[r²SCAN] O'3-NaNiO2 (space group C2/m), (100) surface, 10.1 Å film: largest local magnetic moment (spin contribution) = 0.854 μB
[PBE+D3(BJ)] GaInNAs (space group P3m1, No. 156), neutral Cu_i center, supercell size: 32 atoms, reference: pure elements (remark: doubtful: it includes the strain energy of another functional's geometry): E_f = 1.2 eV
[GGA-PBEsol] Ti2ZrN3 (space group I4/mmm), Nb substituting for Ti, 1 in 10: cell length a = 3.085 Å, unit-cell edge length c = 13.05 Å, average of the 6 shortest interatomic distances from the doping site = 2.216 Å, relative change in mean atomic volume = 0.640 %
[GGA-PBEsol] La2C2IBr, sheet: cell length a = 4.064 Å, b-axis length = 7.463 Å, thickness between the outermost atoms = 7.073 Å
[r²SCAN] Ti5HfN6 (100) surface (space group C2/m, No. 12), 6.5 Å thin film: DOS near EF (about ±0.2 eV) = 0.358 states/eV per atom
[MACE-MPA-0 (machine-learned potential)] Pb2CdHg2Ni (space group R-3m, No. 166): formation enthalpy = 0.1 eV/atom
[GGA-PBE] Al3AuLa (space group I4mm, No. 107), neutral v_La center, supercell size: 25 atoms, reference: pure elements: E_f = 4.1 eV
[HSE06@PBE] ordered AlAs0.5Sb0.5 (space group R3m, No. 160), neutral Sb_Al center (next to 3 As and 1 Sb), supercell size: 28 atoms: theoretical largest eigenvalue gap in the neighborhood of the Fermi level = 1.011 eV, theoretical gap between the highest occupied and lowest unoccupied levels = 1.011 eV
[PBE0@PBE] ordered In0.5Ga0.25Al0.25P (space group I-4, No. 82): theoretical largest eigenvalue gap in the neighborhood of the Fermi level = 2.914 eV, theoretical gap between the highest occupied and lowest unoccupied levels = 2.914 eV [expt.: In0.5Ga0.25Al0.25P (alloy, F-43m): band gap = 2.25 eV (disordered alloy, at direct-indirect crossover composition)]
[GGA-PBEsol] TaY3O7 (space group Cmcm, No. 63): formation enthalpy = -3.5 eV/atom
[HSE06@PBE] Ge3SiO8 (space group P2/m): theoretical bandgap = 4.2 eV
[GGA-PBEsol] ordered Mg0.2Zn0.8O (space group I-4, No. 82): K0 = 139 GPa
[GGA-PBE] Pb3S2Se (space group P-3m1, No. 164), Bi_Se center, 1/4 substitution: theoretical gap between the highest occupied and lowest unoccupied levels = 0.000 eV
[GGA-PBE] ordered Sn0.5Si0.125Ge0.375 (space group Pm, No. 6), neutral v_Ge center (site 3 of 3), supercell size: 32 atoms: DOS near EF (about ±0.4 eV) = 0.257 states/eV per atom
[GGA-PBEsol] orthorhombic Mo2C, B_C center, 12.5% B substitution: DOS near EF (about ±0.4 eV) = 0.549 states/eV per atom
[optB88-vdW] Re2YGeC (space group Cmcm, No. 63): DOS near EF (about ±0.4 eV) = 0.556 states/eV per atom
[PBEsol+D3] SnK4Te4 (space group P-43m, No. 215), As_Te center, 25% As substitution: total magnetic moment per cell = 1 μB, largest local magnetic moment (spin contribution) = 0.271 μB
[r2SCAN+rVV10] rock-salt ScN: longitudinal sound velocity vl (polycrystalline) = 10.15 km s⁻¹, transverse wave speed cT in a polycrystalline solid = 6.303 km s⁻¹, Debye temperature from elastic constants = 919.1 K [expt.: Debye temperature = 721 K]
[r²SCAN] InSc3YN5 (010) surface (space group Imm2, No. 44), 4.6 Å thin film: VBM depth below vacuum = 3.7 eV
[GGA-PBE] 4H-MnBaO3 (remark: not the ground state): density = 6.052 g/cm^3, average nearest-neighbor distance = 2.119 Å, cell length a = 5.714 Å, unit-cell edge length c = 9.327 Å, average distance from Ba to its 12 nearest neighbors = 2.891 Å [expt.: a = 5.638, c = 9.224 Å (4H); MnBaO3 (β, hexagonal, P63/mmc): density = 6.07 g/cm³ (pycnometry)]
[GGA-PBEsol] Co3Cu2 (space group P-3m1), Ru substituting for Co (site 2 of 3), 5.56% Ru: DOS near EF (about ±0.4 eV) = 0.834 states/eV per atom, spin polarization P close to the Fermi level = -29.10 %, total magnetic moment per cell = 25.33 μB, largest local magnetic moment (spin contribution) = 1.614 μB
[SevenNet-l3i5 (machine-learned potential)] Hf2RuNi (space group Fm-3m) (remark: without LO-TO splitting): top zone-centre optical mode = 115 1/cm
[GGA-PBEsol] stannite Cu2ZnGeSe4 (space group I-42m): cell length a = 5.569 Å, unit-cell edge length c = 11.07 Å [expt.: a = 5.622, c = 11.06 Å (stannite, 300 K)]
[GGA-PBEsol] WTiTe8 (100) surface (space group P422, No. 89), 12.9 Å thin film: theoretical bandgap = 0.0 eV
[r²SCAN] C16 RhZr2, neutral v_Rh center, supercell size: 24 atoms: average displacement of first-nearest-neighbor atoms away from the defect site = -0.015 Å, maximum displacement of a host atom from its unrelaxed position = 0.032 Å
[GGA-PBE] TaNbN2 (space group Amm2): K0 = 331 GPa
[LDA] ordered Sc0.125Ga0.5Al0.375N (space group Pm, No. 6), neutral v_N center (site 1 of 8), supercell size: 32 atoms, reference: pure elements (remark: doubtful: it includes the strain energy of another functional's geometry): E_f = 3.7 eV
[RPBE] ordered Hf0.4Zr0.2Ti0.4N (space group C2/m, No. 12): DOS near EF (about ±0.4 eV) = 0.392 states/eV per atom
[PBE+D4] ordered In0.5Ga0.5Se (space group P-3m1, No. 164), Si_Ga center, 1-in-8 doping, with -1.2% equibiaxial strain parallel to (0001) (remark: doubtful: it includes the strain energy of another functional's geometry): energy of substitution = 1.5 eV
[PBE+U] CrAgS2 (space group R3m, No. 160), neutral S_Ag center, -2% biaxial strain in the (0001) plane, 28-atom supercell (remark: doubtful: the moment doesn't fit the electron count, so bands are partly filled on this k-mesh): total magnetic moment per cell = 20.2 μB, largest local magnetic moment (spin contribution) = 3.179 μB
[LDA] NbBiO4 (space group Pmn2_1, No. 31) (remark: doubtful: it includes the strain energy of another functional's geometry): formation enthalpy = -2.4 eV/atom
[revPBE] hexagonal close-packed Li: DOS near EF (about ±0.4 eV) = 0.452 states/eV per atom